DFT results

With vdW-DF-cx, we obtain for NbTa5W3 (Imm2, orthorhombic) (remark: doubtful: it includes the strain energy of another functional's geometry) a mixing energy relative to NbW8 and NbTa8 in the I4/mmm structure of -54.38 meV per atom.
Calculations on NbTa6W2 (Immm, orthorhombic) with WC (remark: doubtful: it includes the strain energy of another functional's geometry) yield a mixing energy relative to NbW8 and NbTa8 in the I4/mmm structure of -43.62 meV per atom.